HSE06 predicts that a regular Si-Si bond site in the near-interface region of SiO2 on (001)-oriented Si0.5Ge0.5 pseudomorphically strained to Si (1.6 Å into the Si0.5Ge0.5 from interface 1, total charge 0, reaction: Si-Si + HF → Si-F + H-Si) (remark: one path at one site in one model; not checked against measurements) has an energy of the initial state relative to the neutral site alone and HF in the gas of -0.16 eV and an energy of the transition state relative to the neutral site alone and HF in the gas of 1.90 eV.
transition-state theory on optB88-vdW//r²SCAN+rVV10 gives the reaction Mo(cht)(CO)3 → Mo(cht)(CO)2* + CO* (Mo(cht)(CO)3 = tricarbonyl(cycloheptatriene)molybdenum) at a full inhibitor layer of butanethiol (bound by BuSH → C4H9S* + ½ H2; 5.6 per nm²), less one molecule per cell, on TiN (100), bare (lateral cell area 1.78 nm², under 10 Pa of gas) (remark: not checked against measurements; from a constrained structure, not a true saddle; the reference layer relaxed to a lower form; with estimated vibrations) a log10 of the rate constant of the reaction from the adsorbed state in s⁻¹ (250 °C) of -30.1.